DFT results

Compound	Symmetry	System	Method	Surface energy [J/m²]
monoclinic ordered Mg0.8Zn0.2O	C2/m	(31-2) surface	r2SCAN	1.03
orthorhombic Cu2SnTe4Tl2	Ibam	(001) surface	r2SCAN	0.16